Computed values

[DFT-r2SCAN] UGeSe in P4/nmm: calculated VBM–CBM gap = 0.00 eV
[r2SCAN+U] FeCuLi5Cl8 in Immm: calculated VBM–CBM gap = 1.71 eV
[r2SCAN+D4] GeAsH4Cl3 in P1: calculated VBM–CBM gap = 2.35 eV
[HSEsol] Mg2SiSe4 in I-42m: calculated VBM–CBM gap = 3.69 eV